First-principles data

- HfAu in P4/nmm: optB86b-vdW cell volume per atom 19 Å^3/atom